First-principles data

MgIn8Bi6 in R-3, rhombohedral, neutral In vacancy (V_{In}) (11-fold site), 30 atoms per supercell, pure elements as reference / PBEsol / E_f 0.30 eV
Ba5Ta4O15 in P-3m1, Hf substituting for Ta (3-fold site), 1 in 4 / MACE-MPA-0 (machine-learned potential) / ΔE_sub 0.30 eV
BaCaRh2Ge2 in P4mm, tetragonal, neutral Rh antisite on the Ge site (Rh_{Ge}) (site 1 of 2), 24 atoms per supercell, pure elements as reference / LDA (remark: doubtful: it includes the strain energy of another functional's geometry) / E_f 2.12 eV
Co8NiPt2 in Cm / HSE06 (remark: doubtful: it includes the strain energy of another functional's geometry) / formation enthalpy -0.22 eV/atom
Ti2WTa2C5 in R3m, neutral Ti-on-W antisite, 40-atom cell, from the pure elements / r2SCAN / E_f -2.91 eV
SnGe5Si2 in Amm2, orthorhombic / r2SCAN0 / calculated largest gap near EF 1.072 eV / calculated energy separation between the highest filled and lowest empty states 1.072 eV
Cd2Zn3STe4 in R3m, (11-20) surface, 8.6 Å film / PBEsol / VBM depth below vacuum 5.38 eV
AgCd2InSe4 in I-42m, tetragonal, Ag-site Zn (Zn_{Ag}), sublattice concentration 1/4 / r2SCAN / ΔE_sub -0.05 eV
SnHfSe3 in P2_1/m, monoclinic, 2D slab, 2-layer slab / r2SCAN / calculated minimum direct band gap 0.521 eV
Ta2NbW5(100) slab in I4/mmm, tetragonal, slab thickness = 9.0 Å / r2SCAN (remark: doubtful) / density of states N(E) averaged over approximately EF ± 0.2 eV 0.610 states/eV per atom
Al3B2P5 in R3m, rhombohedral, neutral B vacancy (V_{B}) (site 2 of 2), 30 atoms/cell / RS-DDH (remark: doubtful: the moment doesn't fit the electron count, so bands are partly filled on this k-mesh) / calculated largest gap near EF 0.354 eV / calculated energy separation between the highest filled and lowest empty states 0.000 eV / total magnetic moment per cell 1.995 Bohr magnetons / largest atomic spin magnetic moment 0.228 Bohr magnetons
YInGeS4 in P2_1, monoclinic / evGW0@PBEsol / calculated largest gap near EF 2.876 eV / calculated energy separation between the highest filled and lowest empty states 2.876 eV
Sc5IrPt4(110) slab in P4/mmm, tetragonal, slab thickness = 9.3 Å / HSE06 (remark: doubtful: it includes the strain energy of another functional's geometry) / surface energy σ 1.36 J/m^2
Au4Cu2Li3 in C2/m / PET-OMAD-S (machine-learned potential) / incompressibility 98 GPa
K2UF6 in P-62m, neutral F vacancy (5-fold site), 27-atom cell, from the pure elements / r2SCAN (remark: doubtful: it includes the strain energy of another functional's geometry) / E_f 4.64 eV
Li3NbO4 (trilithium niobate) in Pmn2_1, orthorhombic / r2SCAN / formation enthalpy -2.61 eV/atom